First-principles data

When the (110) facet of Sr3Co2O5Cl2 (space group Imm2, no. 44) (Cl-terminated, with Sr beneath, from the bulk band edges) is calculated with r²SCAN+U, the ionization potential (IP) is 4.83 eV.

When the (10-12) facet of MgZnMnF6 (space group P-31c, no. 163) (terminated by 2 F, with 2 F and MgZn beneath) is calculated with r²SCAN+U, the outward displacement of the outermost F atoms relative to the slab centre is -0.04 Å.

We ran r²SCAN with HSE06 band edges on F on the Te site (F_Te) in marcasite-type OsTe2 (growth conditions most conducive to defect formation) (remark: further charges may be stable) and found that its formation energy for EF in the middle of the band gap is 3.14 eV.

When the (001) surface of PbFCl-type PrOCl (space group P4/nmm) (ending in Cl over Pr, from the bulk band edges) is calculated with HSE06 (remark: 4f levels left out), the EA is 2.11 eV.

When a La interstitial (La_i) in hexagonal La2O3 is calculated with HSE06, the FWHM at room temperature of the luminescence from hole capture by a centre of charge +2 is 0.48 eV.

When an Y-on-Na antisite (Y_Na) in NaYRuH6 (space group F-43m, no. 216) is calculated with r²SCAN with HSE06 band edges (remark: further charges may be stable), the number of unpaired electrons in the +2 charge state is 0.00 and the number of unpaired electrons in the 0 charge state is 2.

When the vacancy-F pair (v_Si–F_O) in sinoite (Si2N2O) is calculated with PBE0 (remark: the host may rearrange around F_O–v_Si(0)), the E(1−/0) - E_VBM is 2.94 eV.

We ran r2SCAN on the Ti-Al pair (Ti_Hf–Al_Hf) in ordered Hf0.5Zr0.5O2 (space group Pc, no. 7) (ordered mixed crystal) (remark: Al_Hf–Ti_Hf(+1) can rearrange into a lower defect; Al_Hf–Ti_Hf can rearrange into a lower defect; the host may rearrange around Al_Hf–Ti_Hf(+1)) and found that its binding energy for Al_Hf^{0} + Ti_Hf^{1+} ⇌ (Al_Hf-Ti_Hf)^{1+} (energy released on pairing) is 0.24 eV.

When the (0001) facet of In3Se4 (space group R-3m, no. 166) (Se-terminated, with In beneath) is calculated with r²SCAN+rVV10, the surface energy per unit area is 0.14 J/m2.

When an electron trapped by its own lattice distortion in Cu2MgSiSeS3 (space group Cm, no. 8) is calculated with r2SCAN (remark: no self-trapped carrier was found), the trapping energy is 0.00 eV.

We ran HSE06 on N on the Te site (N_Te) in HgCd2Te3 (space group Cmc21, no. 36) (8b position, fractional coordinates 0.17, 0.33, 0.87) and found that its E(1−/0) - E_VBM is 0.04 eV and its E_CBM - E(1−/0) is 1.02 eV.

We ran r²SCAN+rVV10 with HSE06 band edges on a missing H atom (v_H) in Cu(C4H4N2)(SCN) (space group P21, no. 4) (2a site at (0.38, 0.57, 0.39)) and found that its number of unpaired electrons in the 0 charge state is 1 and its number of unpaired electrons in the -1 charge state is 0.00.

When Ti on In's site next to Zn on In's site in bixbyite In2O3 (space group Ia-3) is calculated with r2SCAN, the E(0/1+) - E_VBM is 0.26 eV.

When the (110) facet of ordered Sr0.5Ca0.5GaN (space group P4mm, no. 99) (SrCaGa2N2-terminated, with SrCaGa2N2 beneath) is calculated with r2SCAN, the surface energy per unit area is 0.52 J/m2.

We ran r2SCAN on the Li-B pair (Li_Be–B_Be) in wurtzite BeO (remark: B_Be–Li_Be(-6) can rearrange into a lower defect; some electrons of B_Be–Li_Be(-6) may be the host's own; B_Be–Li_Be(-6) may not be converged) and found that its metastable E(6−/5−) - E_VBM is 8.57 eV.

When the (100) facet of Sc4GeS3 (space group I4/mmm, no. 139) (Sc4GeS3-terminated, with Sc4GeS3 beneath) is calculated with r2SCAN, the surface energy per unit area is 0.68 J/m2.